DFT results

[r²SCAN] Si on C's site near the interface of nitrided SiO2 on the polar faces of 4H-SiC, 3.8 Å into the 4H-SiC from interface 1, the Si face, (0001), of 4H-SiC against nitrided SiO2, at a site bonded to 4 Si (remark: one site in one model; the same calculation in HSE06 missed its lab check): ε(+1/0) − E_VBM, 4H-SiC = 0.07 eV